Computed values

compound; space group; case; method; remark; result
Ti2WAl (110) surface; Fm-3m; film 11.1 angstroms in thickness; PBEsol; -; specific surface energy 2.37 J m⁻²
PtAu4Ag; Cmc21; -; EAM (force field); -; V/N 16.6 Å3/atom
Ir5Ge7; I4mm; -; SCAN+rVV10; -; average DOS within approximately ±0.4 eV of the Fermi level 0.376 states/eV per atom
CsNa2H2F; Immm; neutral missing F atom, 30-atom supercell, referenced to the pure elements; r2SCAN+D4; -; ΔE_f 6.37 eV
NbCu2; -; (110) film, about 10 Å thick ({100} on the underlying cubic axes), with Co for the outermost Cu; HSE06; -; average DOS within approximately ±0.2 eV of the Fermi level 0.482 states/eV per atom
Sr2IrCdIn; Cm; -; MACE-MPA-0 (machine-learned potential); -; "transverse sound velocity v_t of the polycrystalline aggregate 1.538 km s⁻¹; θ_D^el 166.1 K"
RuCu3Al6; P3m1; -; OFR2; -; average DOS within approximately ±0.4 eV of the Fermi level 0.220 states/eV per atom
Mg2CrFeAl2O8; Imm2; -; r2SCAN; not the ground state; bulk modulus 192 GPa
CsAgRuCl6; P312; -; TASK; -; largest on-site spin moment 1.347 μ_B
ZrNb2MoS8; P3m1; Ta-for-Nb substitution (site 1 of 2), 1-in-6 replacement; rVV10; doubtful; total spin magnetic moment of the cell 2.741 μ_B
La2NiCuO6; R-3; -; LDA; doubtful: it includes the strain energy of another functional's geometry; formation enthalpy -2.40 eV/atom
Pb2SnS2Se; Pm; P-for-S substitution (site 4 of 4), 1-in-8 replacement; PBEsol; -; energy of substitution 1.42 eV
HfPt2; I4/mmm; -; PET-OMAD-S (machine-learned potential); -; bulk modulus 203 GPa
HfZr5N3; Cmmm; neutral Hf vacancy, 36-atom cell, from the pure elements; PBEsol; -; ΔE_f 4.21 eV
Zr3Co2PdAl3 (10-10) surface; P-62m; film 6.0 angstroms in thickness; PBEsol; -; average DOS within approximately ±0.2 eV of the Fermi level 1.052 states/eV per atom
Cu3AsS4; P-43m; Co-for-Cu substitution, 1-in-12 replacement; r2SCAN; doubtful; total spin magnetic moment of the cell 2.825 μ_B
BaIn2S2Se2; Cccm; N substituting for S, 1 in 8; r2SCAN; -; "total spin magnetic moment of the cell 1 μ_B; largest on-site spin moment 0.766 μ_B"
HgGeSe (010) surface; P21/m; film 9.9 angstroms in thickness; HSE06; -; EA 4.07 eV
CaFe2Si2; I4/mmm; (101) surface, 10.8 Å film; HSE12s; -; calculated energy band gap 0.00 eV
ordered Ga0.8Al0.2As (010) surface; Cm; film 6.0 angstroms in thickness; PBEsol; -; EA 4.92 eV
Ti6CSb2; P-62m; Si substituting for C, 1 in 6; PBEsol; -; energy of substitution -0.99 eV
Sr2GeS4; P21/m; Ca-for-Sr substitution (site 2 of 2), 1-in-8 replacement; r2SCAN; -; "calculated largest E_g near the Fermi energy 2.779 eV; calculated electronic gap between occupied and empty levels 2.779 eV"
SrPdZnGa; R3m; neutral Sr vacancy, 32-atom cell, from the pure elements; vdW-DF2; doubtful: it includes the strain energy of another functional's geometry; ΔE_f 2.20 eV
Ta2Mo3 (001) surface; P4/mmm; film 8.0 angstroms in thickness; HSE12s; -; calculated energy band gap 0.00 eV